Computed values

We ran r²SCAN on MgZn₂O₃ [P3̄m1] and found that its V/N is 9.6 Å^3/atom.

We ran rVV10 on W3MoS4O4 [Pm] and found that its V/N is 15.1 Å^3/atom.

When KClF2 [R-3m] is calculated with GGA-PBEsol, the E_f is -1.74 eV/atom.

We ran GGA-PBEsol on TiW₂Ga [P4/mmm] and found that its V/N is 15.2 Å^3/atom.

When alpha-TiAu (+2.4% axial strain along [001] at fixed cross-section) is calculated with DFT-LDA, the density of states within about 0.2 eV of the Fermi energy is 0.550 states/eV per atom and the average Fermi velocity is 4.166 10⁵ m/s.

When TaNiGa [F-43m] is calculated with optB88-vdW (remark: doubtful: the gap is so narrow that the bands may be inverted), the hole conductivity effective mass (directional harmonic mean) is 0.166 m0.

When LiIn₃P₂Se₂ [P4̄m2] is calculated with GGA-PBEsol (remark: without LO-TO splitting), the ω_max(Γ) is 354 cm-1.

We ran GGA-PBEsol on In₅P₃Sb₂ [R3m] and found that its lowest q = 0 optical phonon frequency ν_opt (minus sign if imaginary) is 25.79 cm-1, its mean phonon thermal conductivity κph at a temperature of 300 K is 9.003 W/m-K, its lattice thermal conductivity perpendicular to the c axis at 300 K is 10.39 W/m-K and its average lattice thermal conductivity of the isotopically pure crystal at 300 K is 9.030 W/m-K.

We ran DFT-LDA on Mo₃AsP₂ [P6̄m2] and found that its E_f is -0.62 eV/atom.

When 2-MnP₄ [P1̄] (+2% biaxial strain parallel to (010), zero out-of-plane strain) is calculated with r²SCAN, the theoretical band gap is 0.60 eV. In experiments on unstrained MnP4 (monoclinic 8-layer (8L), C2/c), the band gap is 0.28 eV (single crystal, thermal gap, twice the resistivity activation energy, resistivity vs temperature).

We ran CAM-B3LYP on Cs₂K₂Cd₄AsP₃ [Cm] (at 0.5 GPa) and found that its theoretical band gap is 3.15 eV.

We ran HSE on CdZnSi2Sb2P2 [C2] and found that its excess enthalpy over a mechanical mixture of I4̄ CdZnSi₂P₄ and I4̄ CdZnSi₂Sb₄ is 67.04 meV/atom and its hole conductivity effective mass (directional harmonic mean) is 0.207 m0.

We ran HSE06+BSE on Ba2AlNbO6 [Fm-3m] and found that its Eb^exc of the direct-exciton ground state is 0.785 eV and its index of refraction n at a wavelength of 589 nm accounting for electron-hole attraction is 2.259.

When Zn₂Pb₃Te₅ [I4̄m2] is calculated with PET-OMAD-S+D3(BJ) (machine-learned potential), the E_f is -0.05 eV/atom.

We ran r2SCAN+rVV10 on AgCoSeS [Cm] (remark: doubtful: the gap is so narrow that the bands may be inverted) and found that its electron band mass is 0.38 m0.

We ran HSE on MgZnSe2 [R3m] (-1.5% biaxial strain in the (0001) plane) and found that its theoretical minimum vertical band gap is 2.795 eV.